First-principles data

a-SiO2 with a free-OH surface coverage of 1.4 groups/nm², etch step (*O)3Si(OH) + HF(g) → (*O)3SiF + H2O(g) (HF replacing OH), at the Si that starts bonded to O at 1.62, O at 1.64, O at 1.64 and O at 1.66 Å, whose 1.62 Å bond breaks, 1.45 nm² cell by r2SCAN+rVV10 (remark: one patch of a glass that a learned potential made; one site of one small amorphous model; other bonds change too; the surface is metastable, as it has a lower form) => E_HOMO − E_vac of the slab (after the step, any gaseous product desorbed) -8.04 eV, vacuum-aligned lowest unoccupied level of the product slab, free of gaseous products -2.21 eV, change in supercell dipole along the outward surface normal, from the pre-reaction surface to the post-reaction surface free of gaseous products -0.01 e Å
H-Si(111) surface with each top Si atom singly terminated, etch step (*Si)SiI3 + H2O(g) → *SiH + SiI3(OH)(g) (H2O breaking the last Si-Si back bond), 1.15 nm² cell by r2SCAN+rVV10 (remark: its k-points omit Γ, so the gap may be too wide) => pre-reaction highest occupied energy level of the slab with respect to vacuum -5.29 eV, pre-reaction lowest unoccupied energy level of the slab with respect to vacuum -3.86 eV, E_HOMO − E_vac of the slab (after the step, any gaseous product desorbed) -5.05 eV